DFT results

According to HISS, hydrogen interstitial defect in amorphous In-Ga-Zn oxide of metal composition In:Ga:Zn = 2:1:2 (161-atom sample no. 6, Fermi level at the conduction band minimum, against ½H2) (remark: a learned potential made the glass; the activation energy is too high, to judge by measurements) has a formation plus migration energy for long-range diffusion, from the lowest-energy site, charge state +1 of 0.61 eV.
At the r2SCAN level, interstitial H in amorphous In-Ti oxide (In:Ti = 5:1) (155-atom sample no. 5, Fermi level at the conduction band minimum, against ½H2) (remark: a learned potential made the glass; the activation energy is too high, to judge by measurements on In-Ga-Zn oxides) shows a formation plus migration energy for long-range diffusion, from the lowest-energy site, charge state +1 of 0.17 eV.
At the HSE06 level, interstitial H in amorphous Ga-Zn-O with an Ga/Zn atomic ratio of 1/2 (156-atom sample no. 5, Fermi level at the conduction band minimum, against ½H2) (remark: a learned potential made the glass; the activation energy is too high, to judge by measurements) shows a formation plus migration energy for long-range diffusion, from the lowest-energy site, charge state +1 of 0.79 eV.
According to r2SCAN, hydrogen interstitial defect in amorphous In-Ga-Zn oxide of metal composition In:Ga:Zn = 1:1:4 (mean over samples, Fermi level at the conduction band minimum, against ½H2) (remark: a learned potential made the glass; the activation energy is too high, to judge by measurements) has a formation plus migration energy for long-range diffusion, from the lowest-energy site, charge state +1 of 0.01 eV.
At the HSE06 (relaxed in HSE06) level, interstitial H in amorphous In-Sn-O with an In/Sn atomic ratio of 5/1 (mean over samples, Fermi level at the conduction band minimum, against ½H2) (remark: a learned potential made the glass; the activation energy is too high, to judge by measurements on In-Ga-Zn oxides) shows a formation plus migration energy for long-range diffusion, from the lowest-energy site, charge state +1 of -0.34 eV.
At the r2SCAN level, interstitial H in amorphous Sn-Zn-O with an Sn/Zn atomic ratio of 1/1 (155-atom sample no. 6, Fermi level at the conduction band minimum, against ½H2) (remark: a learned potential made the glass; the activation energy is too high, to judge by measurements on In-Ga-Zn oxides) shows a formation plus migration energy for long-range diffusion, from the lowest-energy site, charge state +1 of -0.15 eV.
According to HISS, hydrogen interstitial defect in amorphous In-Ga-Zn oxide of metal composition In:Ga:Zn = 3:1:1 (168-atom sample no. 5, Fermi level at the conduction band minimum, against ½H2) (remark: a learned potential made the glass; the activation energy is too high, to judge by measurements) has a formation plus migration energy for long-range diffusion, from the lowest-energy site, charge state +1 of 0.50 eV.
According to HSE06, interstitial H in amorphous In-Ge-O with an In/Ge atomic ratio of 5/1 (155-atom sample no. 4, Fermi level at the conduction band minimum, against ½H2) (remark: a learned potential made the glass; the activation energy is too high, to judge by measurements on In-Ga-Zn oxides) has a formation plus migration energy for long-range diffusion, from the lowest-energy site, charge state +1 of -0.21 eV.